Ca2OsH6 (Fm-3m, #225), +2% biaxial strain in the (110) plane, other dimensions held by PBEsol -> mean distance to the nearest neighbour 1.898 Å, shortest distance from Ca to its first shell of neighbours 2.529 Å, longest distance from Ca to its first shell of neighbours 2.579 Å
Pb2TiSnO6 (I4mm, #107), +2% uniaxial strain along [100], other dimensions held by PBEsol -> mean distance to the nearest neighbour 2.084 Å, shortest distance from Ti to its first shell of neighbours 1.873 Å, longest distance from Ti to its first shell of neighbours 2.044 Å
Rb3TaO8 (I-42m), on the lattice of K3TaO8 by PBEsol -> mean distance to the nearest neighbour 1.835 Å, mean distance from the Rb site to its first shell of neighbours 2.710 Å
ZnAl6SiN8 (Pm, #6), +1.5% biaxial strain in the (010) plane, other dimensions held by PBE -> mean distance to the nearest neighbour 1.861 Å, shortest distance from Zn to its first shell of neighbours 2.061 Å, longest distance from Zn to its first shell of neighbours 2.103 Å
Rb4PtPdF12 (R-3m), on the lattice of Cs4PtPdF12 by PBE -> mean distance to the nearest neighbour 2.252 Å, mean distance from the Rb site to its 12 nearest neighbours 3.281 Å
Ga2AlPAs2 (P3m1), +1% biaxial strain in the (0001) plane, other dimensions held by PBE -> mean distance to the nearest neighbour 2.446 Å, shortest distance from Ga to its first shell of neighbours 2.453 Å, longest distance from Ga to its first shell of neighbours 2.494 Å
wurtzite HgTe (P63mc), on the lattice of CdTe by PBEsol -> mean distance to the nearest neighbour 2.800 Å, mean distance from the Hg site to its 4 nearest neighbours 2.802 Å
Cd5PbSe6 (P-3m1, #164), on the lattice of Cd5HgSe6 by PBEsol -> mean distance to the nearest neighbour 2.795 Å, mean distance from the Pb site to its 6 nearest neighbours 2.967 Å
Hf2Zr3O10 (R-3m, #166), -3% uniaxial strain along [0001], other dimensions held by PBE -> mean distance to the nearest neighbour 2.157 Å, shortest distance from Hf to its first shell of neighbours 2.139 Å, longest distance from Hf to its first shell of neighbours 2.191 Å
Mg2CdO3 (C2/m), +1.5% biaxial strain in the (100) plane, other dimensions held by PBEsol -> mean distance to the nearest neighbour 2.140 Å, shortest distance from Cd to its first shell of neighbours 2.271 Å, longest distance from Cd to its first shell of neighbours 2.364 Å
Sr2ZrTiO6 (Fm-3m, #225), +3% uniaxial strain along [111], other dimensions held by PBEsol -> mean distance to the nearest neighbour 2.152 Å, shortest distance from Zr to its first shell of neighbours 2.083 Å, longest distance from Zr to its first shell of neighbours 2.083 Å
Mn3Se2 (P4mm, #99), +6.75% shear strain between [100] and [001] by PBEsol -> mean distance to the nearest neighbour 2.385 Å, shortest distance from Mn to its first shell of neighbours 2.351 Å, longest distance from Mn to its first shell of neighbours 2.630 Å
WNbP2Br2 (P-6m2, #187), +1.6% biaxial strain in the (0001) plane, other dimensions held by rev-vdW-DF2 -> mean distance to the nearest neighbour 2.568 Å, shortest distance from Br to its first shell of neighbours 2.674 Å, longest distance from Br to its first shell of neighbours 2.674 Å
Hg4Sb (R-3m, #166), on the lattice of Hg4As by PBEsol -> mean distance to the nearest neighbour 3.059 Å, mean distance from the Sb site to its 12 nearest neighbours 3.204 Å
K2OsCl5Br (I4mm), +3% biaxial strain in the (001) plane, other dimensions held by PBE -> mean distance to the nearest neighbour 2.653 Å, shortest distance from Cl to its first shell of neighbours 2.354 Å, longest distance from Cl to its first shell of neighbours 2.360 Å
VSnSe4, freestanding sheet, +1.6% biaxial strain in its plane by PBEsol -> mean distance to the nearest neighbour 2.530 Å, height between the outermost atoms 3.066 Å, shortest distance from Se to its first shell of neighbours 2.473 Å, longest distance from Se to its first shell of neighbours 2.747 Å
CdWMoO6, freestanding sheet by r²SCAN -> mean distance to the nearest neighbour 1.902 Å, height between the outermost atoms 7.851 Å, lattice constant a 4.896 Å, mean distance from the W site to its 4 nearest neighbours 1.900 Å
SnCdTe2 (R-3m, #166), +1.12% shear strain between [0001] and [11-20] by PBEsol -> mean distance to the nearest neighbour 3.030 Å, shortest distance from Sn to its first shell of neighbours 3.110 Å, longest distance from Sn to its first shell of neighbours 3.129 Å
In3PAsSb (Imm2, #44), +1.5% biaxial strain in the (001) plane, other dimensions held by PBE -> mean distance to the nearest neighbour 2.702 Å, shortest distance from As to its first shell of neighbours 2.709 Å, longest distance from As to its first shell of neighbours 2.712 Å
indium monosulfide (R3m, #160), on the lattice of InSe by r2SCAN+D3(BJ) -> mean distance to the nearest neighbour 2.566 Å, mean distance from the S site to its 3 nearest neighbours 2.566 Å
Ca2TiRuO6 (P4/mmm, #123), on the lattice of Sr2TiRuO6 by PBE -> mean distance to the nearest neighbour 2.116 Å, mean distance from the Ca site to its 12 nearest neighbours 2.790 Å
HfSeS (P-3m1, #164), +3% biaxial strain in the (0001) plane, other dimensions held by PBE+D3(BJ) -> mean distance to the nearest neighbour 2.631 Å, shortest distance from Se to its first shell of neighbours 2.682 Å, longest distance from Se to its first shell of neighbours 2.683 Å
ScSbSeTe2, freestanding sheet by PBE -> mean distance to the nearest neighbour 2.903 Å, height between the outermost atoms 6.885 Å, lattice constant a 4.132 Å, mean distance from the Sc site to its 6 nearest neighbours 2.873 Å
Nb3Mo3PtAl (R3, #146), +2% uniaxial strain along [0001], other dimensions held by PBE -> mean distance to the nearest neighbour 2.612 Å, shortest distance from Mo to its first shell of neighbours 2.539 Å, longest distance from Mo to its first shell of neighbours 3.176 Å